{"formula": "LuScO3", "sg": "R3c, #161", "xc": "HSE06", "calculated VBM–CBM gap [eV]": 6.3}
{"formula": "LiLu2NbO6", "sg": "Pmn2_1, #31", "xc": "HSE06", "calculated VBM–CBM gap [eV]": 5.2}
{"formula": "Pb3Be3(TeO6)(PO4)2", "sg": "P321, #150", "xc": "DD-r2SCANH with spin-orbit coupling", "calculated VBM–CBM gap [eV]": 5.2}
{"formula": "LuYCu2Te4", "sg": "P2/m", "xc": "r2SCAN+rVV10", "calculated VBM–CBM gap [eV]": 0.3}